DFT results

Q: What does r2SCAN+rVV10 give for Gd-doped tetragonal (P42/nmc) ZrO2 with Gd on 6.25% of cation sites and compensating vacancies on 1.56% of O sites (polar-phase (001) in-plane lattice, ε∥ = -3%, this phase in its lowest-energy epitaxial orientation, single quasirandom Zr30Gd2O63 supercell) (remark: this method missed its lab check)?
A: The ⟨ε^S⟩, static relative permittivity is 34.1, the out-of-plane static dielectric constant at fixed strain, with the fourfold axis along the film normal is 20.4, the ε_min^S (static, smallest principal value) is 20.4, the intermediate principal clamped static permittivity ε^S is 39.8 and the ε_max^S (static, largest principal value) is 42.1.

Q: What does LDA give for tetragonal (P42/nmc) HfO2 with Mg on 6.25% of the cation sites and Ta on 12.5% of the cation sites (stress-free, one quasi-random Hf26Ta4Mg2O64 cell) (remark: the same calculation in r2SCAN+rVV10 missed its lab check; the tetragonal cell is distorted, and is tetragonal only on average; functionals disagree widely)?
A: The ⟨ε^S⟩, static relative permittivity is 40.3, the ε_min^S (static, smallest principal value) is 19.5, the intermediate principal clamped static permittivity ε^S is 43.7 and the ε_max^S (static, largest principal value) is 57.7.

Q: What does r2SCAN give for P21/c-phase Hf0.5Zr0.5O2 with 12.5% of cation sites Y, 6.25% of cation sites Ce and 3.12% of O sites vacant to compensate charge (zero stress, one Hf13Zr13Y4Ce2O62 special quasirandom structure (SQS)) (remark: the monoclinic phase is strongly distorted)?
A: The ⟨ε^S⟩, static relative permittivity is 19.4, the ε_min^S (static, smallest principal value) is 17.7, the intermediate principal clamped static permittivity ε^S is 19.1 and the ε_max^S (static, largest principal value) is 21.4.

Task: estimate the LDA result for Al-doped tetragonal (P42/nmc) HfO2 with Al on 6.25% of cation sites and compensating vacancies on 1.56% of O sites (polar-phase (111) in-plane lattice, ε∥ = 0%, this phase in its lowest-energy epitaxial orientation, single quasirandom Hf30Al2O63 supercell) (remark: the same calculation in r2SCAN+rVV10 missed its lab check; the tetragonal cell is distorted, and is tetragonal only on average).
Answer: ⟨ε^S⟩, static relative permittivity 29.0, static permittivity normal to the film at fixed strain, with its fourfold axis at about 55° to the film's normal 30.0, ε_min^S (static, smallest principal value) 21.5, intermediate principal clamped static permittivity ε^S 31.5 and ε_max^S (static, largest principal value) 33.9

Task: estimate the LDA result for Sn:Hf0.5Zr0.5O2, tetragonal P42/nmc, 6.25% cation-site substitution with 3.12% O-site vacancies that are not charge-compensated (zero stress, one Hf15Zr15Sn2O62 special quasirandom structure (SQS)) (remark: the same calculation in r2SCAN+rVV10 missed its lab check).
Answer: ⟨ε^S⟩, static relative permittivity 39.3, ε_min^S (static, smallest principal value) 20.9, intermediate principal clamped static permittivity ε^S 45.9 and ε_max^S (static, largest principal value) 51.2

Task: estimate the HSE06 result for monoclinic P21/c Hf0.25Zr0.75O2 with uncompensated V_O on 3.12% of the O sites (zero stress, one Zr24Hf8O62 special quasirandom structure (SQS)) (remark: not checked against measurements).
Answer: ⟨ε^S⟩, static relative permittivity 18.8, mean high-frequency relative permittivity 4.91, ε_min^S (static, smallest principal value) 15.7, intermediate principal clamped static permittivity ε^S 19.4 and ε_max^S (static, largest principal value) 21.2

Q: What does PBEsol give for monoclinic (P21/c) ZrO2 with Si on 18.8% of the cation sites (stress-free, one quasi-random Zr26Si6O64 cell) (remark: the monoclinic phase is strongly distorted; a more distorted form of the stress-free monoclinic phase is lower)?
A: The ⟨ε^S⟩, static relative permittivity is 20.7, the ε_min^S (static, smallest principal value) is 17.8, the intermediate principal clamped static permittivity ε^S is 21.0 and the ε_max^S (static, largest principal value) is 23.2.

Q: What does PBEsol give for oxygen-deficient Al-doped rutile TiO2 (2 Ti-site Al and 1 O vacancy in 16 f.u.) (fixed-strain, single-domain calculation at 0 K on one stress-free quasirandom Cm structure, a ≤ b in the ideal rutile basis) (remark: the same calculation in r2SCAN+rVV10 missed its lab check; the cell is polar, so this may be a frozen ferroelectric's response; undoped rutile TiO2 comes out much too soft)?
A: The isotropic average of the static dielectric tensor is 172, the εa(0) is 134, the static relative permittivity along the b axis is 134 and the static permittivity parallel to the c axis is 247.